the gas-phase dissociative ionization e⁻ + SiH(NMe2)3 → SiH(NMe2)2 + NMe2⁺ + 2 e⁻; r2SCAN-D4//ωB97X-D3(BJ) (remark: not checked against measurements; a ground state's spin is unsure; the ion is taken intact, though it has a lower isomer); minimum energy thermochemically required for the reaction at 0 K 12.35 eV